Formula, Space group, Case, Functional, Density of states within about 0.2 eV of the Fermi level [states/eV per atom], Spin polarisation near the Fermi level [%], Largest spin moment on one atom [μB]
Ni4Au3(100) surface, "I4/mmm, No. 139", 6.9 Å film, r2SCAN, 0.852, -64.09, 0.911
MgY2Se3, -, "(001) slab, about 9 Å thick (on the ordered crystal's own axes), with Dy for the outermost Y", LDA, 5.901, -93.76, 4.433